Simulation summary

Cu₂MgSiSe₃S (space group Cm, no. 8) by r²SCANh -> theoretical least direct gap 2.18 eV, theoretical band gap with spin-orbit coupling 2.15 eV, density 4.43 g/cm³, energy above competing phases 5 meV/atom